Ca4MgPt (F-43m, no. 216) / r²SCAN / plasma frequency 2.42 eV / rms Fermi velocity 3.18 ×10⁵ m/s / resistivity times mean free path 28.7 ×10⁻¹⁶ Ω m²
BiGa3 (Pm-3m, no. 221) / r²SCAN / plasma frequency 9.14 eV / rms Fermi velocity 12.9 ×10⁵ m/s / resistivity times mean free path 7.98 ×10⁻¹⁶ Ω m²
LaN4NiZr2 (Cmcm, no. 63) / r²SCAN / plasma frequency 2.03 eV / rms Fermi velocity 2.82 ×10⁵ m/s / resistivity times mean free path 36.5 ×10⁻¹⁶ Ω m² / lowest plasma frequency 1.20 eV / highest plasma frequency 2.35 eV / resistivity times mean free path along best axis 27.2 ×10⁻¹⁶ Ω m²
Sn3Sr2 (P4/mbm, no. 127) / r²SCAN / plasma frequency 3.77 eV / rms Fermi velocity 6.23 ×10⁵ m/s / resistivity times mean free path 23.1 ×10⁻¹⁶ Ω m² / lowest plasma frequency 3.04 eV / highest plasma frequency 4.08 eV / resistivity times mean free path along best axis 21.1 ×10⁻¹⁶ Ω m²
Ag2Ca6Pd (Immm, no. 71) / r²SCAN / plasma frequency 2.54 eV / rms Fermi velocity 3.46 ×10⁵ m/s / resistivity times mean free path 28.3 ×10⁻¹⁶ Ω m² / lowest plasma frequency 2.31 eV / highest plasma frequency 2.69 eV / resistivity times mean free path along best axis 26.5 ×10⁻¹⁶ Ω m²
AlGa2Rh (Cmcm, no. 63) / r²SCAN / plasma frequency 4.53 eV / rms Fermi velocity 6.58 ×10⁵ m/s / resistivity times mean free path 16.9 ×10⁻¹⁶ Ω m² / lowest plasma frequency 3.71 eV / highest plasma frequency 4.94 eV / resistivity times mean free path along best axis 14.9 ×10⁻¹⁶ Ω m²
AuCLa3 (P21/m, no. 11) / r²SCAN / plasma frequency 2.33 eV / rms Fermi velocity 2.52 ×10⁵ m/s / resistivity times mean free path 24.7 ×10⁻¹⁶ Ω m² / lowest plasma frequency 2.20 eV / highest plasma frequency 2.51 eV / resistivity times mean free path along best axis 22.1 ×10⁻¹⁶ Ω m²
BaCuSn2 (Cmcm, no. 63) / r²SCAN / plasma frequency 4.07 eV / rms Fermi velocity 6.49 ×10⁵ m/s / resistivity times mean free path 20.6 ×10⁻¹⁶ Ω m² / lowest plasma frequency 2.64 eV / highest plasma frequency 4.78 eV / resistivity times mean free path along best axis 15.3 ×10⁻¹⁶ Ω m²
AsLaPd (P63/mmc, no. 194) / r²SCAN / plasma frequency 1.10 eV / rms Fermi velocity 3.01 ×10⁵ m/s / resistivity times mean free path 147 ×10⁻¹⁶ Ω m² / lowest plasma frequency 0.56 eV / highest plasma frequency 1.28 eV / resistivity times mean free path along best axis 112 ×10⁻¹⁶ Ω m²
Ca2Ga4Ir3Pt (P-4m2, no. 115) / r²SCAN / plasma frequency 4.18 eV / rms Fermi velocity 5.94 ×10⁵ m/s / resistivity times mean free path 17.2 ×10⁻¹⁶ Ω m² / lowest plasma frequency 3.27 eV / highest plasma frequency 4.56 eV / resistivity times mean free path along best axis 14.4 ×10⁻¹⁶ Ω m²
Ba3InPt3 (C2/m, no. 12) / r²SCAN / plasma frequency 2.22 eV / rms Fermi velocity 3.44 ×10⁵ m/s / resistivity times mean free path 38.7 ×10⁻¹⁶ Ω m² / lowest plasma frequency 1.94 eV / highest plasma frequency 2.40 eV / resistivity times mean free path along best axis 33.6 ×10⁻¹⁶ Ω m²
Co6Ga5Hf (Cmmm, no. 65) / r²SCAN / plasma frequency 3.78 eV / rms Fermi velocity 4.92 ×10⁵ m/s / resistivity times mean free path 17.5 ×10⁻¹⁶ Ω m² / lowest plasma frequency 2.13 eV / highest plasma frequency 4.57 eV / resistivity times mean free path along best axis 12.0 ×10⁻¹⁶ Ω m²
La5CuGa4 (P4/mmm) / r²SCAN / plasma frequency 3.16 eV / rms Fermi velocity 3.62 ×10⁵ m/s / resistivity times mean free path 22.4 ×10⁻¹⁶ Ω m² / lowest plasma frequency 2.71 eV / highest plasma frequency 3.37 eV / resistivity times mean free path along best axis 19.5 ×10⁻¹⁶ Ω m²
Sc3NiGe3 (C2/m) / r²SCAN / plasma frequency 2.56 eV / rms Fermi velocity 3.21 ×10⁵ m/s / resistivity times mean free path 25.1 ×10⁻¹⁶ Ω m² / lowest plasma frequency 2.25 eV / highest plasma frequency 3.09 eV / resistivity times mean free path along best axis 18.2 ×10⁻¹⁶ Ω m²
Ni2AsP (P21/c) / r²SCAN / plasma frequency 2.71 eV / rms Fermi velocity 3.21 ×10⁵ m/s / resistivity times mean free path 22.8 ×10⁻¹⁶ Ω m² / lowest plasma frequency 2.46 eV / highest plasma frequency 2.90 eV / resistivity times mean free path along best axis 20.2 ×10⁻¹⁶ Ω m²
IrLa2Zn2 (C2/m, no. 12) / r²SCAN / plasma frequency 3.04 eV / rms Fermi velocity 3.54 ×10⁵ m/s / resistivity times mean free path 20.2 ×10⁻¹⁶ Ω m² / lowest plasma frequency 2.57 eV / highest plasma frequency 3.37 eV / resistivity times mean free path along best axis 17.5 ×10⁻¹⁶ Ω m²
Hf8Si (I4/mmm, no. 139) / r²SCAN / plasma frequency 3.00 eV / rms Fermi velocity 2.80 ×10⁵ m/s / resistivity times mean free path 17.2 ×10⁻¹⁶ Ω m² / lowest plasma frequency 2.96 eV / highest plasma frequency 3.06 eV / resistivity times mean free path along best axis 15.9 ×10⁻¹⁶ Ω m²
FeRuRh6 (P4/mmm) / r²SCAN / plasma frequency 4.67 eV / rms Fermi velocity 3.78 ×10⁵ m/s / resistivity times mean free path 9.36 ×10⁻¹⁶ Ω m² / lowest plasma frequency 3.98 eV / highest plasma frequency 4.98 eV / resistivity times mean free path along best axis 8.46 ×10⁻¹⁶ Ω m²
Nb5Al3 (I4/mcm) / r²SCAN / plasma frequency 2.65 eV / rms Fermi velocity 2.99 ×10⁵ m/s / resistivity times mean free path 22.9 ×10⁻¹⁶ Ω m² / lowest plasma frequency 2.09 eV / highest plasma frequency 3.52 eV / resistivity times mean free path along best axis 15.0 ×10⁻¹⁶ Ω m²
MnZn5 (Amm2, no. 38) / r²SCAN / plasma frequency 3.63 eV / rms Fermi velocity 4.24 ×10⁵ m/s / resistivity times mean free path 17.4 ×10⁻¹⁶ Ω m² / lowest plasma frequency 3.19 eV / highest plasma frequency 4.33 eV / resistivity times mean free path along best axis 12.9 ×10⁻¹⁶ Ω m²
AsCr2 (P-62m, no. 189) / r²SCAN / plasma frequency 2.95 eV / rms Fermi velocity 3.66 ×10⁵ m/s / resistivity times mean free path 23.1 ×10⁻¹⁶ Ω m² / lowest plasma frequency 1.58 eV / highest plasma frequency 4.61 eV / resistivity times mean free path along best axis 10.7 ×10⁻¹⁶ Ω m²
S4Sc8Sn (I4/m, no. 87) / r²SCAN / plasma frequency 1.94 eV / rms Fermi velocity 2.64 ×10⁵ m/s / resistivity times mean free path 41.3 ×10⁻¹⁶ Ω m² / lowest plasma frequency 1.49 eV / highest plasma frequency 2.62 eV / resistivity times mean free path along best axis 23.7 ×10⁻¹⁶ Ω m²
Mn3Mo2Si (P63/mmc, no. 194) / r²SCAN / plasma frequency 2.11 eV / rms Fermi velocity 1.78 ×10⁵ m/s / resistivity times mean free path 21.4 ×10⁻¹⁶ Ω m² / lowest plasma frequency 1.77 eV / highest plasma frequency 2.66 eV / resistivity times mean free path along best axis 14.3 ×10⁻¹⁶ Ω m²
MnNi2Te6 (C2/m, no. 12) / r2SCAN+rVV10 / plasma frequency 3.22 eV / rms Fermi velocity 4.38 ×10⁵ m/s / resistivity times mean free path 22.6 ×10⁻¹⁶ Ω m² / lowest plasma frequency 2.56 eV / highest plasma frequency 3.80 eV / resistivity times mean free path along best axis 17.0 ×10⁻¹⁶ Ω m²
Ba3In3Pt2 (Cmcm, no. 63) / r²SCAN / plasma frequency 2.77 eV / rms Fermi velocity 3.70 ×10⁵ m/s / resistivity times mean free path 25.4 ×10⁻¹⁶ Ω m² / lowest plasma frequency 1.85 eV / highest plasma frequency 3.70 eV / resistivity times mean free path along best axis 14.3 ×10⁻¹⁶ Ω m²
As4MgRh3Sr2 (P-4m2, no. 115) / r²SCAN / plasma frequency 4.00 eV / rms Fermi velocity 5.05 ×10⁵ m/s / resistivity times mean free path 16.5 ×10⁻¹⁶ Ω m² / lowest plasma frequency 2.23 eV / highest plasma frequency 4.64 eV / resistivity times mean free path along best axis 12.4 ×10⁻¹⁶ Ω m²
Mn23B6 (Fm-3m) / r²SCAN / plasma frequency 1.01 eV / rms Fermi velocity 0.89 ×10⁵ m/s / resistivity times mean free path 49.1 ×10⁻¹⁶ Ω m² / spin polarisation of current 13 %
ScAg3Au12 (P4/mmm) / r²SCAN / plasma frequency 5.79 eV / rms Fermi velocity 8.08 ×10⁵ m/s / resistivity times mean free path 12.5 ×10⁻¹⁶ Ω m² / lowest plasma frequency 5.02 eV / highest plasma frequency 6.14 eV / resistivity times mean free path along best axis 11.5 ×10⁻¹⁶ Ω m²
PSb3Ti5 (P63/mcm, no. 193) / r²SCAN / plasma frequency 2.64 eV / rms Fermi velocity 2.59 ×10⁵ m/s / resistivity times mean free path 19.5 ×10⁻¹⁶ Ω m² / lowest plasma frequency 2.57 eV / highest plasma frequency 2.79 eV / resistivity times mean free path along best axis 16.9 ×10⁻¹⁶ Ω m²
GaPd6Sc (Cmmm, no. 65) / r²SCAN / plasma frequency 3.72 eV / rms Fermi velocity 4.27 ×10⁵ m/s / resistivity times mean free path 18.0 ×10⁻¹⁶ Ω m² / lowest plasma frequency 3.25 eV / highest plasma frequency 3.99 eV / resistivity times mean free path along best axis 15.0 ×10⁻¹⁶ Ω m²
NaZn13 (Fm-3c, no. 226) / r²SCAN / plasma frequency 3.82 eV / rms Fermi velocity 9.13 ×10⁵ m/s / resistivity times mean free path 31.2 ×10⁻¹⁶ Ω m²
Hf2Rh3Zn (P-3m1, no. 164) / r²SCAN / plasma frequency 3.73 eV / rms Fermi velocity 3.55 ×10⁵ m/s / resistivity times mean free path 13.7 ×10⁻¹⁶ Ω m² / lowest plasma frequency 3.71 eV / highest plasma frequency 3.74 eV / resistivity times mean free path along best axis 13.7 ×10⁻¹⁶ Ω m²